{"compound": "Al4GeHfO10", "space_group": "Amm2, #38", "system": "at 5 GPa", "method": "hybrid DFT (HSE06)", "maximum first-shell Al–neighbour separation r_max [Å]": 2.156, "ΔV/V [%]": -2.389}
{"compound": "HfV3CN3", "space_group": "I4mm, #107", "method": "r2SCAN+D3(BJ)", "V/N [Å³ per atom]": 9.5}
{"compound": "PdZnP", "space_group": "F-43m, #216", "method": "rMS-RPBEl", "calculated band-gap energy [eV]": 0.00}
{"compound": "Sr2Nb2O7 (strontium pyroniobate)", "space_group": "C2/m, #12", "method": "DFT-PBEsol", "static dielectric constant κ": 11.9, "observed": "Sr2Nb2O7 (Cmc21): static permittivity 48 (at 10 kHz)"}
{"compound": "Sr2GeSiN4", "space_group": "I-4", "method": "DFT (r2SCAN)", "static dielectric constant κ": 14.1}
{"compound": "Zn3CdSe3Te", "space_group": "P3m1, #156", "system": "+1.5% uniaxial strain along [11-20], other dimensions held", "method": "SevenNet-0 (machine-learned potential)", "strain energy [meV atom⁻¹]": 1.152, "σ (uniaxial, tension positive) [GPa]": 0.935}
{"compound": "VNb3O10", "space_group": "Pm, #6", "method": "OFR2", "remark": "doubtful: it includes the strain energy of another functional's geometry", "formation energy [eV atom⁻¹]": -2.65}
{"compound": "ScKO2", "space_group": "P63/mmc, #194", "method": "DFT-PBEsol", "min. optical phonon freq. at Γ (imag. as negative) [cm^-1]": 78.63, "average κL at room temperature [W/(m K)]": 9.247, "lattice thermal conductivity perpendicular to the c axis at room temperature [W/(m K)]": 10.53, "lattice thermal conductivity in the c direction at room temperature [W/(m K)]": 6.689, "directionally averaged lattice thermal conductivity at room temperature without isotope scattering [W/(m K)]": 9.311}
{"compound": "tulameenite (CuPt2Fe)", "method": "r2SCAN+rVV10", "density of states within about 0.2 eV of the Fermi energy [states/eV per atom]": 0.546, "Fermi-surface average of vF [10⁵ m/s]": 5.664, "spin polarization P close to the Fermi level [%]": -42.71, "maximum spin magnetic moment on a single atom [μ_B]": 3.355}
{"compound": "CaSrNCl", "space_group": "R-3m, #166", "method": "GW (G0W0@r2SCAN)", "calculated direct gap Eg,dir [eV]": 3.586}
{"compound": "AgPdBa2C", "space_group": "P4/mmm, #123", "method": "DFT (LDA)", "density of states within about 0.2 eV of the Fermi energy [states/eV per atom]": 0.518}
{"compound": "Bi2SSeTe", "space_group": "P21/m", "method": "revM06", "calculated direct gap Eg,dir [eV]": 2.337}
{"compound": "Mg2SnSiP4", "space_group": "I-4", "method": "DFT-PBEsol", "static dielectric constant κ": 11.8}
{"compound": "Y2CN2O2", "space_group": "P-3m1, #164", "system": "+6.75% shear strain between [11-20] and [1-100]", "method": "HSE06+BSE", "binding energy of the first direct exciton [eV]": 0.667, "refractive index at λ = 589 nm from the Bethe–Salpeter equation": 2.046}
{"compound": "orthorhombic SnAg3", "system": "+1.5% uniaxial strain along [010]", "method": "DFT-PBEsol", "min. optical phonon freq. at Γ (imag. as negative) [cm^-1]": 67.16}
{"compound": "V3WC4", "space_group": "Pmm2, #25", "method": "DFT (LDA)", "V/N [Å³ per atom]": 9.2}
{"compound": "ScTaO4 (scandium tantalate)", "space_group": "C2/c, #15", "system": "-3.6% biaxial strain in the (001) plane", "method": "DFT-PBEsol", "calculated direct gap Eg,dir [eV]": 3.745}
{"compound": "AgF (silver(I) fluoride)", "space_group": "P63/mmc, #194", "system": "+2.4% biaxial strain in the (0001) plane", "method": "PET-OMat-S (machine-learned potential)", "min. optical phonon freq. at Γ (imag. as negative) [cm^-1]": 50.81}
{"compound": "HgSn2PbTe4", "space_group": "P2/m, #10", "method": "hybrid DFT (HSE06)", "density of states within about 0.4 eV of the Fermi energy [states/eV per atom]": 0.254}
{"compound": "In2CuIrMg4", "space_group": "P-6m2, #187", "method": "optB88-vdW", "remark": "doubtful: it includes the strain energy of another functional's geometry", "formation energy [eV atom⁻¹]": -0.23}
{"compound": "NaBiF4 (sodium bismuth fluoride)", "space_group": "I41/amd, #141", "system": "on the lattice of AgBiF4", "method": "DFT-PBEsol", "static dielectric constant κ": 36.5}
{"compound": "AlGa3BP5", "space_group": "R3m, #160", "method": "PET-MAD-S 1.6 (machine-learned potential)", "V/N [Å³ per atom]": 18.5}
{"compound": "Zr3Li", "space_group": "Cmcm, #63", "method": "optB88-vdW", "density of states within about 0.2 eV of the Fermi energy [states/eV per atom]": 1.114}
{"compound": "VLuYAsO8", "space_group": "I-4m2, #119", "method": "DFT (r2SCAN)", "a-axis length [Å]": 7.045, "unit-cell edge length c [Å]": 6.256, "ρ_calc [g/cc]": 5.538, "average nearest-neighbor distance [Å]": 1.793}